DFT results

With GGA-PBEsol, we obtain for Sn6Se5 (C2/m) a cell volume per atom of 26.1 Å³/atom.
Calculations on Br_S (site 2 of 3) in γ-lithium thiophosphate (substituted fraction x = 1/16) with GGA-PBEsol yield a M_tot per cell of 1 μ_B and a maximum local spin moment of 0.247 μ_B.
Calculations on a (110) slab of scandium oxide (Sc4O) (Cmce, #64) (8.4-Å-thick slab) with EV93 yield a N(E) within ~0.2 eV of E_F of 1.543 states/eV per atom.
Calculations on a neutral O vacancy (site 2 of 3) in SrPO3F (P21/c) (24-atom cell, from the pure elements) with MACE-MPA-0 (machine-learned potential) yield an E_form of 4.62 eV.